Simulation summary

According to TASK, an N dangling bond (backed by three Ga) with Se in place of the N near the interface of Si3N4 on the polar faces of GaN (1.0 Å into the GaN from interface 2, the N face, (000-1), of GaN against Si3N4) (remark: one site in one model; the same calculation in HSE06 missed its lab check) has a trap energy E_T − E_V for the +2/+1 transition, with respect to the GaN valence band of 0.26 eV and a trap energy E_T − E_V for the +1/0 transition, with respect to the GaN valence band of 0.56 eV.

According to HSE06, Ca on Ga's site with added H near the interface of Al2O3 on GaN(0001) (interface 1 (Al₂O₃ on Ga-polar GaN(0001)), 3.3 Å into the GaN) (remark: one site in one model; involves a charge at which the stack's own anions bond to each other; its depth differs with its charge; this method missed its lab check) has a trap energy E_T − E_V for the +2/0 transition, with respect to the GaN valence band of 0.32 eV.

At the HSE06 level, an N vacancy with added F near the interface of SiO₂ on the polar faces of GaN (interface 2 (SiO₂ on N-polar GaN(000-1)), 5.9 Å into the GaN) (remark: one site in one model; this method missed its lab check) shows a trap energy E_T − E_V for the +2/0 transition, with respect to the GaN valence band of 2.69 eV.

According to TASK, an O vacancy with 2 N in place of 2 O beside it near the interface of Al2SiO5 on GaN(0001) (0.8 Å from the Ga-face GaN (0001) interface (interface 1) into the amorphous Al₂SiO₅) (remark: one site in one model; involves a charge at which two N have bonded as N2 or its anion; the defect moves or rebonds away from this site; includes a wider rearrangement of the stack; an unsure charge correction; its depth differs with its charge; the same calculation in HSE06 missed its lab check) has a trap energy E_T − E_V for the +3/0 transition, with respect to the GaN valence band of 1.24 eV.

According to HISS, an H interstitial defect near the HfO₂–GaN(0001) interface (in a-HfO₂, 1.0 Å from interface 1 with the Ga face (0001) of GaN, relaxed with 1 O bond(s) at charge +1 and 2 Hf bond(s) at charge -1) (remark: one site in one model; not converged with the cell's size; the same calculation in HSE06 missed its lab check) has a trap energy E_T − E_V for the +1/-1 transition, with respect to the GaN valence band of 3.00 eV.

At the HSE06 level, near-interface V_Ga, fully strained (pseudomorphic) Al₀.₂₅Ga₀.₇₅N on GaN(0001) (3.5 Å from interface 2 into the Al₀.₂₅Ga₀.₇₅N facing the N-polar (000-1) face of GaN, bonded to 4 N) (remark: one site in one model; this method missed its lab check) shows a trap energy E_T − E_V for the 0/-1 transition, with respect to the GaN valence band of 1.35 eV, a thermodynamic transition level (0/-1), energy below the conduction band edge of GaN of 1.87 eV, a trap energy E_T − E_V for the 0/-1 transition, with respect to the Al₀.₂₅Ga₀.₇₅N valence band of 1.59 eV, a thermodynamic transition level (0/-1), energy below the conduction band edge of Al₀.₂₅Ga₀.₇₅N of 2.13 eV, a trap energy E_T − E_V for the -1/-2 transition, with respect to the GaN valence band of 1.70 eV and a thermodynamic transition level (-1/-2), energy below the conduction band edge of GaN of 1.51 eV.